crystal	system	theory	remark	Fermi level, counted upwards from the conduction band minimum, at which the ion takes two electrons and parts into a neutral O vacancy and a distant ion (charge +1) [eV]
F-doped amorphous In-Ga-O (one F_O, In:Ga = 1:1)	O site, d(In–O) = 2.05, 2.06, 2.09 Å in the defect-free cell	HSE06	a learned potential made the glass; not checked against measurements; one site in one model	0.37
Cl on O's site in amorphous In-Ga-Zn oxide (In:Ga:Zn = 1:3:6)	at an O site originally bonded to Ga at 1.82 Å, Ga at 1.83 Å, Zn at 1.98 Å	r²SCAN	a learned potential made the glass; not checked against measurements; one site in one model; includes a lasting rearrangement of the glass	0.15
F on O's site in amorphous In-Zn oxide (In:Zn = 1:2)	at an O site originally bonded to Zn at 1.88 Å, In at 2.03 Å, In at 2.05 Å	HISS	a learned potential made the glass; not checked against measurements; one site in one model	0.14
F on O's site in amorphous In-Ga oxide (In:Ga = 2:1)	at an O site originally bonded to Ga at 1.92 Å, Ga at 1.93 Å, In at 2.12 Å, In at 2.17 Å	r²SCAN	a learned potential made the glass; not checked against measurements; one site in one model	1.03
one F atom replacing one O atom in a-InGaZnO₄ cooled at a rate of 270 K ps⁻¹	O site, defect-free cell: d(O–Ga) = 1.90 Å, d(O–Zn) = 1.98, 2.05 Å, d(O–In) = 2.19 Å	r²SCAN	a learned potential made the glass; not checked against measurements; one site in one model	0.73